Computed values

| crystal | symmetry | case | functional | remark | electron work function [eV] |
|---|---|---|---|---|---|
| (001)-oriented Y3Ge2Si2 surface | C2/m | d_slab = 13.4 Å | HSEsol | - | 2.97 |
| BaPtGa3 | I4mm | (100) surface, 8.9 Å film | r²SCAN+D3(BJ)+SOC | - | 3.52 |
| Zr3Fe2Rh | P4/mmm | (101) surface, 12.0 Å film | PBEsol | - | 3.83 |
| (010)-oriented Sn4CuNiCa2 surface | Amm2 | d_slab = 10.9 Å | r²SCAN | - | 3.83 |
| NbMo2S5Se | Cm | sheet, 2 layers | rev-vdW-DF2 | doubtful | 5.89 |
| (110)-oriented Sn2InPd3 surface | Cmcm | d_slab = 12.2 Å | r²SCAN | - | 4.36 |
| (101)-oriented SnAlMg4 surface | P4/mmm | d_slab = 7.7 Å | PBEsol | doubtful | 3.58 |
| GdAl2Si2 | P-3m1 | (11-20) surface, 8.3 Å film | r²SCAN+SOC | - | 4.06 |
| BiPd4Pt | - | (010) film, slab thickness of about 8 Å, surface indexed in the ordered cell | rMS-RPBEl | - | 4.51 |
| (110)-oriented SnHf8 surface | I4/mmm | d_slab = 13.4 Å | r²SCAN+SOC | - | 4.11 |
| (110)-oriented MnCrVTi surface | P4mm | d_slab = 4.1 Å | HSE12s | - | 4.16 |
| Ge2SnTe4 | C2/m | (110) surface, 7.7 Å film | MS1 | - | 4.65 |